Computed values

In experiments on SiO2 (phase not stated) at ambient pressure, the band gap is 9.0 eV (300 K). According to vdW-DF, beta-quartz SiO₂ (pressurized to 4 GPa) has a calculated band gap Eg of 5.7 eV.